According to DD-RSH-CAM, vanadium at the Cd position in wurtzite cadmium selenide has a dNN(V–Se) at q = +1 of 2.48 Å, a Δr(V) from the lattice site, q = +1 of 0.01 Å, a dNN(V–Se) at q = 0 of 2.59 Å and a Δr(V) from the lattice site, q = 0 of 0.13 Å.